DFT results

When Al$_3$Sc(111) on a KCl(001) (rock salt type) substrate is calculated with r2SCAN+rVV10 (remark: this method failed a lab check: a work of adhesion's change between two substrates), the work of separation is 0.31 J/m², the work of adhesion (at most twice the metal's surface energy) is 0.31 J/m² and the contact angle is 142 degrees.
When SrBi$_2$Ta$_2$O$_9$(100)/PbSb$_2$O$_6$(10$\bar{1}$2) is calculated with r2SCAN+rVV10 with HSE06 band edges, the valence offset (film less substrate) is -1.08 eV and the conduction offset (film less substrate) is -0.55 eV.